Compound; Case; Method; Remark; BE(Cl 2p3/2) + Φ(adsorbate-free surface) − BE(Cl 2p3/2, Cl bonded to Ti in TiCl4 gas) [eV]
bare Ta(110) surface; "Cl atom (in Cl2Ti; bonded to Ti, and to 2 Ta of the surface; one of 2 alike) of the adsorbed product of the step TiCl3* → TiCl2* + Cl* (earlier: TiCl4 dissociates at its bond to Cl), coverage 0.81 per nm²"; PBEsol ΔSCF on r2SCAN+rVV10 geometries; "not checked against measurements; may be in another magnetic state; the product may have lower forms"; -1.44